[a mean-field microkinetic model on RPBE//rev-vdW-DF2 (worse than guessing on published processes)] thermal ALD of CuAl on Al/Cu-terminated η2-CuAl(001) (axes b < c < a) from Cu(hfac)(cod), then Al(CH3)3, doses: 10 Pa for 2 s then 100 Pa for 10 s, with 5 s purges, cod: 1,5-cyclooctadiene, hfac: hexafluoroacetylacetonate (remark: this model missed its lab check; the precursor already loosens a ligand as it lands; the model has no sink for the precursor's carbon, so any that stays limits growth; saturation is unsure, as dense layers rebuild the surface; no growth of CuAl, with solid Al2O3 favoured; that may be false, as this functional puts deposition too far uphill; the co-reactant alone keeps depositing its own metal): net number of Al atoms deposited per unit area per cycle at 300 °C = 0.28 atoms/nm², net number of Cu atoms deposited per unit area per cycle at 300 °C = 0.00 atoms/nm²
[a mean-field microkinetic model on optB88-vdW//rev-vdW-DF2 (worse than guessing on published processes)] thermal ALD of RuAl on Al-terminated RuAl(100) from Ru(C6H6)(chd), then AlCl3, then H2, doses: 10 Pa for 2 s then 100 Pa for 10 s then 100 Pa for 10 s, with 5 s purges, chd: 1,3-cyclohexadiene (remark: this model missed its lab check; growth from the precursor alone may be false; the model has no sink for the precursor's carbon, so any that stays limits growth; no growth of RuAl, with solid C favoured; that may be false, as this functional puts deposition too far uphill): net number of Al atoms deposited per unit area per cycle at 200 °C = 0.00 atoms/nm², net number of Ru atoms deposited per unit area per cycle at 200 °C = 0.00 atoms/nm²